Computed values

The reaction O(g) → O(surface) on NiSi(010) (Pnma, b < a and b < c) with 14.2 O atoms per nm² adsorbed on the clean surface (1.13 nm² slab cell) was studied in r²SCAN+rVV10 (remark: not checked against measurements; a rebuilt layer, which a real surface needn't reach; the starting surface has a lower form), where its mean reaction energy (from zero up to this coverage) equals -6.96 eV.
Vacancy-mediated Mo diffusion in Au in Fm-3m (substitutional on the Au site, paired with V_Au) was studied in RPBE on r²SCAN geometries (remark: not checked against measurements), where its migration barrier (in all three dimensions) equals 1.22 eV, its top of the highest hop in which the guest moves (above the lowest guest-vacancy pair) equals 1.22 eV and its solute-vacancy binding energy (positive if they attract) equals 0.05 eV.
NiCl2(a) + Al(a) → AlCl(a) + NiCl(a) on Ni2Al3(10-11) (Al-terminated) was studied in r²SCAN+rVV10//rev-vdW-DF2 (remark: this method puts whole depositions too far uphill), where its reaction energy (each species adsorbed separately) equals 0.18 eV.
Within DFT-PBEsol, Al substituting for Si at the Σ3 (111)[1-10] symmetric tilt grain boundary in fluorite NiSi2 (one solute atom per 0.88 nm²) (remark: not checked against measurements) is found to have a Rice-Wang change in the work of separation per solute atom (negative if embrittling) (solute at its most stable site on either fracture surface) of -0.49 eV.
Within r²SCAN+rVV10, the ligand transfer Cl* + Zn(CH3)2 → CH3* + ZnCl(CH3), which hands CH3 to a top Cu atom (originally bonded to 3 Cl) on CuCl(110) surface (1.60 nm² slab cell) (remark: the whole slab distorted, so it may not be the real surface) is found to have a Bader charge of the reacting Cu atom at the transition state of 0.47 e, a Bader charge of the reacting Cl atom at the transition state of -0.64 e, a Bader charge of the reacting Zn atom at the transition state of 0.92 e and a Bader charge of the reacting C atom at the transition state of -0.37 e.
the cleavage of the Sn–O bond by H3PO4 in water for the Sn(OH)3-OSn(OH)3 cluster model of SnO2 (2 additional explicit waters, etchant concentration 1 mol/L, via initial coordination of the entering group to the metal) was studied in PBE0-D3(BJ)/SMD//B3LYP-D4 (remark: this method missed its lab check; the change with temperature is unreliable; rough, as its top isn't a saddle; the metal has fewer neighbors than in many solids, so may react far more easily than its film; the metal may hold too few waters; ωB97M-V's barriers on metals are below measured ones; forms with a further bridge, which can be much lower, were left out), where its log10 of the Eyring rate per bond in s⁻¹ (80 °C, 1 mol/L of etchant) equals 6.0 and its log10 of the Eyring rate per bond in s⁻¹ (160 °C, 1 mol/L of etchant) equals 7.4.
Within r²SCAN on r²SCAN+rVV10 geometries, a free-standing (010) film of 6 cation layers cut from polar orthorhombic (Pca21) HfO2 (polar axis c, with 2 × (O replaced by 2 F) on each face per 26 Å² cell) (remark: not checked against measurements; it may have no barrier to the lower form; only metastable) is found to have a surface energy (mean of both faces, relative to the crystal and free HF and H2O at 0 K) of -1.19 J/m², an energy relative to the bulk monoclinic (P21/c) phase and free HF and H2O at 0 K of -265.2 meV per cation and a magnitude of the difference between its faces' vacuum levels of 0.00 eV.
the aqueous cleavage of the Si-C bond of Si(OH)F2-CH3 (a cluster model of a low-k organosilicate) by OH⁻ with N(CH3)4⁺ (3 further explicit waters, etchant at 1 mol/L, its parts already together, associative path) was studied in ωB97M-V/SMD//B3LYP-D4 (remark: this method missed its lab check), where its electronic energy of the reactant complex relative to the separated reactants equals -92.6 kJ/mol, its electronic energy of the first transition state relative to the separated reactants (Si-O forms and 2 H transfers) equals -38.5 kJ/mol, its electronic energy of the intermediate relative to the separated reactants (adduct) equals -105.7 kJ/mol, its electronic energy of the second transition state relative to the separated reactants (Si-C breaks and H transfer) equals 50.6 kJ/mol and its electronic energy of the product complex relative to the separated reactants equals -208.2 kJ/mol.
Rh on Si's site in 3C-SiC in F-43m (net spin 0 μB at charge +1 and 1 μB at charge 0) was studied in hybrid DFT (HSE06) (remark: such values missed their lab check), where its emission width at 0 K (hole capture at charge 0) equals 0.36 eV.
An ordered monolayer of the carboxylic acid C12H25NO2 (R-COOH → RCOO* + H*, R = 11-aminoundecyl, H* on a surface anion) on adsorbate-free rutile-type SnO2(110) (coverage 2.33 molecules nm⁻², 1 per surface cell) was studied in r²SCAN+rVV10 on rev-vdW-DF2 geometries (remark: this kind of calculation missed its lab check; sensitive to the slab's thickness; such changes were mostly too negative), where its change in work function on coating (the step in the vacuum level, with no band bending) equals -2.55 eV.
Within hybrid DFT (HSE06), Be on B's site next to interstitial H in BN in F-43m (charge -1, spin 1/2, about C3v symmetry, nucleus: N with 4 B at 1.55 to 1.57 Å, 3.19 Å from the atom with the most spin, mean of 3 alike) (remark: this charge is never the stable one) is found to have a net p spin on the atom (in its PAW sphere) of 0.005 electrons.
A Zn atom (bonded to 4 O; 3.63 Å from the defect) at an O vacancy holding one H (charge -1; as H on metal; the missing O was bonded to 2 In, 1 Ga and 1 Zn; nearest metals Zn at 2.0 Å, Ga at 2.1 Å, In at 2.3 Å, In at 2.5 Å and In at 3.2 Å) in amorphous phase of In-Ga-Zn-O with 3:1:1 cation stoichiometry was studied in HSE06 on r²SCAN geometries (remark: such values missed their lab check; a learned potential made the glass; it may ionize in a larger cell; metals trap two of the electrons, and in HSE06 such forms are almost never as stable as charge +1), where its quadrupole coupling C_Q of ⁶⁷Zn equals -30.8 MHz.